Calculated properties

compound & space group & case & functional & smallest-magnitude principal value of the ¹⁴N hyperfine tensor [MHz] & ¹⁴N principal hyperfine coupling constant (middle by magnitude) [MHz] & A(¹⁴N) principal value (largest in magnitude) [MHz] & core contribution to A_iso(¹⁴N) [MHz] \\
\hline
wurtzite gallium(III) nitride & P6_3mc & Re_Ga, charge +3, spin 1/2, about Cs symmetry, nucleus: N with 1 Re at 1.87 Å and 3 Ga at 2.05 to 2.11 Å, 1.87 Å from the atom with the most spin, mean of 2 alike & HSE06 hybrid DFT & -4.35 & 5.07 & -5.15 & -1.61 \\
wurtzite aluminum nitride & - & C_N-Li_Al, charge -2, spin 1/2, about C3v symmetry, nucleus: N with 4 Al at 1.87 to 1.94 Å, 2.95 Å from the atom with the most spin, mean of 3 alike & HSE06 hybrid DFT & 6.25 & 6.32 & 11.8 & -1.58 \\